platinum monosilicide (Pnma), tungsten substituting for platinum (W_{Pt}) / RPBE + defect scattering theory (remark: not checked against measurements; the crystal distorts easily, so it may depend on the cell) / direction-averaged residual resistivity per atomic percent in the dilute limit: 38.1 μΩ cm per at.%
oxygen interstitial defect in amorphous In-Ga-Zn oxide of metal composition In:Ga:Zn = 3:1:1, mean over 3 sites with 3 In around the defect's anion, Fermi level at the conduction band minimum, against ½O2 / HSE06 hybrid DFT (remark: a learned potential made the glass; not checked against measurements, and a related check on crystals missed) / E_f (q = -2): -0.47 eV
the gas-phase ion-pair formation e⁻ + GeO(OH)2 → Ge(OH)2⁺ + O⁻ + e⁻ / PBE0-D3(BJ)//ωB97X-D3(BJ) (remark: not checked against measurements) / thermochemical onset at 0 K: 11.60 eV
CH3CH(CH3)NC(CH3)NC(CH2)CH3* fragmentation step giving CH3CH(CH3)NC(CH3)N* + CH3CCH2* on a θ-CuAl2(001) slab terminated by Al / r²SCAN+rVV10//rev-vdW-DF2 (remark: not checked against measurements) / reaction energy with each species adsorbed separately: -1.24 eV